First-principles data

According to LAK on r2SCAN geometries, a Ga atom (with a share of the trapped electrons; neighbours O at 1.81, 1.86 and 1.92 Å; nearest metal In at 2.59 Å; 2.5 Å from the defect) at interstitial H (charge -1; as a hydroxyl; nearest metals Zn at 2.4 Å, Zn at 2.5 Å, Ga at 2.5 Å, Ga at 2.5 Å and In at 2.8 Å) in InGaZnO$_4$ in the amorphous state (remark: such values missed their lab check; a learned potential made the glass; metals trap two of the electrons, and in HSE06 such forms are almost never as stable as charge +1; the sign means little, as η is near 1) has a ⁷¹Ga C_Q of 22.9 MHz and an electric field gradient asymmetry parameter of 0.84.